First-principles data

crystal & system & method & remark & site-averaged initial-state chemical shift of the O 1s binding energy (mean for O up to 4 Å from the defect, OH groups excluded, relative to their own defect-free values, 8 defect sites) [eV] & lowest of 8 per-site averages of the initial-state O 1s XPS binding energy shift for non-hydroxyl oxygen within 4 Å of the defect, with respect to the same atoms in its absence [eV] & maximum over 8 defect sites of the mean initial-state O 1s core-level binding-energy shift of non-hydroxyl O atoms within 4 Å of the defect, relative to the same atoms without the defect [eV] \\
\hline
amorphous InGaZnO$_{4}$ with a low mass density of 4.75 g cm⁻³ & O vacancy holding two H (charge +2) & DFT (r2SCAN) & not checked against measurements; a learned potential made the glass; without the cell's charged background, about 0.2 eV higher per unit of positive charge; with the core hole its sign may differ; some sites include a lasting rearrangement of the glass & 0.26 & 0.19 & 0.32 \\